Simulation summary

Compound & Space group & System & Functional & Theoretical minimum direct band gap [eV] \\
\hline
O$_{5}$TiW & I4mm & P = 16 GPa & GW (G0W0 from PBEsol) & 2.380 \\